trigonal ScYAl2O6 in P-3m1 | GGA-PBEsol | computed minimum direct band gap: 4.027 eV
wurtzite Si0.5Ge0.5 | GW (G0W0@PBE) | computed minimum direct band gap: 1.055 eV
NaBiCl4, sheet, +4% biaxial strain in its plane | GGA-PBEsol | computed minimum direct band gap: 2.817 eV
orthorhombic In2GaP3 in Imm2, uniaxial strain ∥ [010]: +0.8% | HSE06@PBE | computed minimum direct band gap: 1.584 eV
As2STe2, 2D sheet | HSE03 | computed minimum direct band gap: 1.051 eV
orthorhombic MgHf2O5 in Cmcm, +1% equibiaxial strain in (010), other strain components zero | GGA-PBE | computed minimum direct band gap: 4.988 eV
monoclinic ordered W0.5Mo0.5O3 in P21/m, -1% isotropic strain within the (001) plane | rev-vdW-DF2 | computed minimum direct band gap: 1.758 eV
PbCdTe2 in P3m1 | HSE06@PBE | computed minimum direct band gap: 1.928 eV
NaInSe2 in R-3m, +2.4% uniaxial strain along [1-100] | revPBE+D3(BJ) | computed minimum direct band gap: 1.373 eV
HfTi3O8 in P2/m | GGA-PBEsol | computed minimum direct band gap: 1.998 eV
monoclinic Ga5AlP5As in Cm, +0.5% isotropic strain within the (001) plane | vdW-DF2 | computed minimum direct band gap: 1.248 eV
ordered W0.5Mo0.5S2, 2D sheet, isotropic in-plane strain of -1.5% | GFN1-xTB (tight binding) | computed minimum direct band gap: 1.979 eV